{"compound": "exit-channel complex of the gas-phase HfI4 + Ga(CH3)3 → Hf(CH3)I3 + Ga(CH3)2I ligand exchange", "system": "multiplicity = 1", "method": "ωB97X-D3(BJ)", "Hf-I distance (bond that the reaction breaks) [Å]": 2.86, "Hf-I Mayer bond order (bond that the reaction breaks)": 0.68, "Ga-C distance (bond that the reaction breaks) [Å]": 4.46, "Ga-C Mayer bond order (bond that the reaction breaks)": 0.00, "Hf-C distance (bond that the reaction forms) [Å]": 2.16, "Hf-C Mayer bond order (bond that the reaction forms)": 1.21}
{"compound": "first-order saddle point on the gas-phase ligand-exchange pathway from HfI4 + BCl3 to HfClI3 + BCl2I", "system": "step 1 of 2 on the singlet surface", "method": "ωB97X-D3(BJ)", "Hf-I distance (bond that the reaction breaks) [Å]": 2.74, "Hf-I Mayer bond order (bond that the reaction breaks)": 0.94, "B-Cl distance (bond that the reaction breaks) [Å]": 1.84, "B-Cl Mayer bond order (bond that the reaction breaks)": 1.00, "Hf-Cl distance (bond that the reaction forms) [Å]": 2.74, "Hf-Cl Mayer bond order (bond that the reaction forms)": 0.36}